Simulation summary

Si(001)-(2×1) with no spectator adsorbates around the reaction site, reaction GeH2* → GeH* + H* (decomposition of an adsorbed fragment; the group's H moves to a surface Si atom that is bonded to its site) bridging neighbouring atoms of two dimers in one row (Si and Si), in-plane supercell area 2.36 nm² | RPBE//r2SCAN+rVV10 (remark: r2SCAN+rVV10 missed its lab check on barriers; a state with two lone dangling bonds may have a lower, spin-polarized form) | ΔE‡: 0.57 eV | activation energy of the reverse reaction: 0.83 eV
the gas-phase reaction H2O + SiH(NH2)3 → H2 + Si(OH)(NH2)3, second reactant: a molecular model of a hydride on nitride; surface modeled: silicon nitride | ωB97X-D3(BJ) | entropy change from separated reactants to the transition state on the singlet potential energy surface at 298 K and 1 bar: -160.1 J/(mol K) | zero-point energy correction to the activation enthalpy from separated reactants (singlet pathway): 1.8 kJ mol⁻¹
SiH3SiH2SiH2(ads) → SiH3SiH2(ads) + SiH2(ads) on PtSi(011) with Si termination, axes b < a < c | RPBE//rev-vdW-DF2 | activation energy from the adsorbed reactant: 0.87 eV
TiN(111), with a full layer of O in the places of the next N, after adsorbing 9.7 Cl per nm², reaction 1/2 Cl2(g) → Cl(surface), 0.93 nm² cell | r2SCAN+rVV10 (remark: not checked against measurements; a rebuilt layer, which a real surface needn't reach) | avg. reaction energy, zero to current coverage: -1.57 eV | average reaction energy from 6.5 per nm² to this coverage: -1.30 eV
a-SiCN:H (21 at.% H, Si46N32C26H28), reaction Si-H + NH3 → Si-NH2 + H2 of one molecule with one Si-H bond, at one 1.49 Å bond picked for a low transition state, with the attacked Si bonded to 1 H and 3 C, and the leaving H to 1 Si, in the product | r2SCAN+rVV10 (remark: the glass is a bond-switching model) | r(Si_attacked–N_molecule): 1.71 angstrom
periclase (magnesium monoxide), diffusion of interstitial Ga, path: the lowest for long-range travel, charge +1 | DFT-r2SCAN (remark: a rival form or path lies close; not checked against measurements) | activation volume for migration (positive when the barrier increases with pressure): 2.9 Å³ | minimum ∂Em/∂ε_biax over orientations, (001) plane, tensile strain positive: -213 meV/% | highest slope of migration energy vs. tensile biaxial strain in the (001) plane among hop orientations: 43 meV/% | (∂Em/∂ε)_min over orientations, uniaxial stress along [110], tension positive: -157 meV/% | largest (most positive) strain coefficient of the migration energy among orientations, under uniaxial tension along [110]: 21 meV/%
a vacancy of O at the 180° domain wall on (010) in polar orthorhombic (Pca21) HfO2, with the tetragonal pattern reversed and the polar layers in register, which is locally Pbca, charge 0, defect at (0.25, 0.75, 0.25) of the non-polar parent's cell, 3-fold O site, one defect per 106 Å² of wall | HSE06 on r2SCAN+rVV10 geometries (remark: not checked against measurements) | Eb to the domain wall (positive if attractive): 0.009 eV | energy difference between the two domains (absolute value): 0.003 eV
gaseous HfCl3(AsH3), name: (arsine)trichlorohafnium | ωB97M-V//ωB97X-D3(BJ) (remark: not checked against measurements) | adiabatic ionization energy (AIE): 6.14 eV
ruthenium monoaluminide (RuAl) (space group Pm-3m), Ag atom occupying an Al lattice site | DFT-r2SCAN (remark: not checked against measurements) | solution energy of Ag relative to bulk Ag and bulk Al: 3.57 eV
gas-phase dissociative ionization e⁻ + HfI(NMe2) → HfI⁺ + NMe2 + 2 e⁻ | B2GP-PLYP-D3(BJ)//ωB97X-D3(BJ) (remark: not checked against measurements) | thermochemical onset at 0 K: 11.07 eV
an O vacancy near the interface of amorphous Al2O3 on amorphous In3GaZn2O8, 2.3 Å into the amorphous In3GaZn2O8 from interface 1, at a site bonded to 2 Ga + 1 Zn | DFT-HSE06 (remark: one site in one model) | total spin magnetic moment (q = 0): 0.00 Bohr magnetons | shortest distance between neighbouring atoms across the vacancy, Ga-Zn, charge state 0: 2.50 angstrom
a-InGaZnO4 (cooling rate 270 K/ps), Ga atom (bonded to 4 O at 1.80 to 1.90 Å) (the lower in coupling of 2 such), melt-quench model no. 7, without defects | DFT-r2SCAN (remark: such values missed their lab check; a learned potential made the glass) | ⁷¹Ga quadrupole coupling C_Q (eQV_zz/h): -16.9 MHz | η (EFG): 0.11
tetragonal P42/nmc phase of ZrO2 in which germanium replaces 12.5% of the cations and fills consecutive cation planes normal to the polar phase's a axis one at a time, Zr28Ge4O64 periodic cell, no epitaxial constraint, relaxed lattice | DFT (LDA) (remark: not checked against measurements) | shortest axis of the pseudocubic unit cell: 5.032 angstrom | intermediate-length cell edge in the pseudocubic setting: 5.032 angstrom | longest pseudocubic lattice parameter: 5.097 angstrom
α-aluminum(III) oxide, interstitial Rh atom, N↑ − N↓ equivalent to 1 μB at q = +2 and 2 μB at q = +1 | DFT-r2SCAN | generalized coordinate change ΔQ, charge states +2/+1: 1.45 amu^½ Å | max. atomic displacement, +2/+1: 0.13 angstrom
α-quartz SiO2(0001), geminal silanol coverage 9.7 nm⁻², after F replacement of 6.3 nm⁻² OH, 1.44 nm² slab cell | r2SCAN+rVV10 | mean Bader charge before modification of surface Si bonded to 1 F of the added atoms: 3.35 e | mean Bader charge of surface Si bonded to 1 added F, after modification: 3.36 e | initial mean bond distance to back-bonded O neighbors, intact bonds, for surface Si that takes up 1 added F: 1.620 angstrom | mean bond distance from surface Si carrying 1 added F to its back-bonded O neighbors, intact bonds, after modification: 1.612 angstrom
gaseous NbO(NH2)3⁺, doublet, cation of: triamidooxoniobium | ωB97X-D3(BJ) | zero-point vibrational energy (ZPVE): 2.150 eV
reaction GaH(g) → Ga(g) + H(g) | PBE0-D3(BJ)//ωB97X-D3(BJ) (remark: not checked against measurements) | BDE at 0 K: 2.68 eV
the aqueous conversion of [MoO2(C3H2O4)(OH)(H2O)]⁻ (distorted octahedral, singlet, ligand bound by 2 carboxyl O) to [MoO3(C3H3O4)]⁻ (tetrahedral, singlet, ligand bound by 1 carboxyl O, protonated at carboxyl O), balanced by liquid water; ligand, in any protonation state: malonate | ωB97M-V/SMD//B3LYP-D4 with no outer waters (remark: not checked against measurements) | standard Gibbs free energy change at 25 °C: 6.2 kJ mol⁻¹
Al3Ni5 (space group Cmmm), Al vacancy, Wyckoff 4j Al site, lattice parameter a smaller than b | PBEsol + dilute-defect thermodynamics (remark: not checked against measurements) | effective E_f of the defect in stoichiometric material at low T: 2.07 eV
gaseous ZnClBr, name: bromochlorozinc | binary-encounter-Bethe (BEB) theory on Hartree-Fock orbitals with an ωB97M-V threshold (remark: not checked against measurements) | σ_max (total electron-impact ionization): 9.63 Å² | electron ionization (EI) cross-section peak energy: 69 eV
zinc-blende Si0.5Ge0.5, interstitial O atom, ordered phase of the alloy, minimum-energy defect configuration at each q | DFT-r2SCAN (remark: not checked against measurements) | minimum principal component of the elastic dipole tensor for q = 0 (positive = expansive): 2.2 eV | intermediate eigenvalue of the elastic dipole tensor in charge state 0 (positive for lattice expansion): 2.5 eV | elastic dipole tensor, max. principal value (q = 0, > 0 for expansion): 15.6 eV
dissociation of adsorbed CHNH into adsorbed CH and NH on the Si-terminated C54 TiSi2(111) surface | rev-vdW-DF2 (remark: this method missed its lab check; the surface itself rearranges) | activation energy from the adsorbed reactant: 1.02 eV
Hf0.5Zr0.5O2:Ce (Pca2₁, Ce on 12.5% of cation sites), (111) film with εxx = εyy = 0% in the film plane, one quasirandom Hf14Zr14Ce4O64 supercell, monodomain, index 1 for the long axis, index 3 for the polarization direction relative to fluorite | DFT-r2SCAN (remark: not checked against measurements) | elastic stiffness C11: 339 GPa | elastic stiffness C22: 386 GPa | elastic stiffness C33: 382 GPa | elastic stiffness C23: 134 GPa | elastic stiffness C13: 110 GPa | elastic stiffness C12: 136 GPa
amorphous In-Ga mixed oxide with a molar In-to-Ga ratio of 1:2, In atom (bonded to 5 O; 3.48 Å from the defect) at an O vacancy holding one H (charge +1; as H on metal; the missing O was bonded to 2 In and 2 Ga; nearest metals Ga at 1.8 Å, Ga at 2.2 Å, In at 2.3 Å, In at 2.7 Å and Ga at 3.5 Å) | DFT-r2SCAN (remark: not checked against measurements; a learned potential made the glass; includes a lasting rearrangement of the glass; without the cell's charged background, about 0.2 eV higher per unit of positive charge; with the core hole its sign may differ) | In 1s binding energy shift without final-state effects, relative to the In average in the defect-free film: 0.22 eV | change in the atom's initial-state In 1s binding energy on introducing the defect: 0.28 eV
H2(ads) → 2 H(ads) on acac-covered Ir(111) (3.1 ligands nm⁻²), 1.61 nm² cell, acac: acetylacetonate | harmonic transition-state theory on optB88-vdW//rev-vdW-DF2 (remark: the same calculation in rev-vdW-DF2 missed its lab check on clean surfaces' barriers; an adsorbed state may be short-lived; only a state on top of the layer, and a chemisorbed one may have been missed; it may split as it lands; the layer has a lower arrangement that the search missed; the search may have missed a lower arrangement of the layer; no saddle, as the path falls straight to the products) | log10 of the forward rate coefficient in s⁻¹ at 200 °C: 10.2 | log10 of the forward rate coefficient in s⁻¹ at 300 °C: 10.2 | log10 of the forward rate coefficient in s⁻¹ at 400 °C: 10.2
bulk crystalline NiCl2 (space group R-3m), etch reaction NiCl2(s) + iPrOH(g) → NiCl(OiPr)(g) + HCl(g) | r2SCAN+rVV10 | overall reaction energy per removed atom: 3.18 eV
monoclinic (P21/c) HfO2 where La and Ce occupy 6.25% and 3.12% of the cation sites and compensating vacancies occupy 1.56% of the O sites, 0 GPa, Hf29La2CeO63 quasirandom supercell, single configuration | DFT-PBEsol (remark: not checked against measurements) | mean high-frequency relative permittivity: 5.05
bare tungsten(110), reaction Hf(NMe2)4 → C8H23HfN4* + H* (by C-H scission; Hf(NMe2)4 = tetrakis(dimethylamido)hafnium) at a full inhibitor layer of butylphosphonic acid (bound by BuPO3H2 → PC4H10O3* + ½ H2; 5.4 per nm²), cell footprint 1.48 nm², gas pressure set to 10 Pa | transition-state theory on r2SCAN+rVV10 (remark: not checked against measurements; a structure isn't fully relaxed; from a constrained structure, not a true saddle; the final products' energy is unknown; with estimated vibrations) | log10 of the net rate per site in s⁻¹ at 150 °C, ignoring competing reactions: -95.0 | log10 of the net rate per site in s⁻¹ at 250 °C, ignoring competing reactions: -78.2 | log10 of the net rate per site in s⁻¹ at 350 °C, ignoring competing reactions: -66.7
oxidative addition reaction Ir(Me-amd)(CO)(g) + NH3(g) → IrH(Me-amd)(NH2)(CO)(g), Me-amd: N,N'-dimethylacetamidinate | ωB97M-V//ωB97X-D3(BJ) (remark: this method missed its lab check on transition metals' reaction enthalpies) | heat of reaction ΔH at 298 K: -123.9 kJ mol⁻¹ | Gibbs free energy change for the reaction at 100 °C and 1 bar: -62.7 kJ mol⁻¹ | Gibbs free energy change for the reaction at 200 °C and 1 bar: -46.4 kJ mol⁻¹ | Gibbs free energy change for the reaction at 300 °C and 1 bar: -30.4 kJ mol⁻¹ | Gibbs free energy change for the reaction at 400 °C and 1 bar: -14.6 kJ mol⁻¹
Mo(110) surface with a 1/2 ML (2×1) oxygen overlayer in threefold sites, O atom (bonded to C, and to 2 Mo of the surface) of intact adsorbed MeCHO, at a coverage of 0.89/nm² | RPBE ΔSCF on r2SCAN+rVV10 geometries | O 1s core-level binding energy relative to EF (calibrated against one experimental peak): 531.19 eV
NiSi2 (space group Fm-3m), Zn on Ni's site | DFT-PBEsol (remark: not checked against measurements) | triply degenerate eigenvalue of the elastic dipole tensor (> 0 for dilatation of the crystal): 10.7 eV
IrO2 (space group P42/mnm), (111) top surface, current along [10-1], single crystal with fully diffuse surfaces | r2SCAN + a Boltzmann size-effect model (remark: not checked against measurements; its bulk resistivity comes from a calculation that missed its lab check) | line resistivity at 295 K (5 nm CD, aspect ratio 1): 36.6 μΩ cm | line resistivity at 295 K (10 nm CD, aspect ratio 1): 22.6 μΩ cm | line resistivity at 295 K (20 nm CD, aspect ratio 1): 15.5 μΩ cm